Computed values

* O vacancy at the 180° domain wall on (010) in polar orthorhombic (Pca2₁) HfO2, unflipped tetragonal distortion, zero polar-layer shift across the wall, q = +1, defect at x = 0.25, y = 0.25, z = 0.25 of the nonpolar parent cell, 4-fold O site, areal density 1/(53 Å²) on the wall, wall migration with oxygen remaining in the same tetrahedral hole: HSE06 on r²SCAN+rVV10 geometries (remark: not checked against measurements) barrier for the same area of wall without the defect 0.254 eV
* Si in place of Hf at the 180° domain wall on (100) in polar orthorhombic (Pca21) HfO2, with the tetragonal pattern reversed and the polar layers in register, charge 0, defect at (0, 0, 0) of the non-polar parent's cell, one defect per 51 Å² of wall, wall moving with oxygen crossing the cation plane: r²SCAN on r²SCAN+rVV10 geometries (remark: not checked against measurements) barrier for the same area of wall without the defect 0.090 eV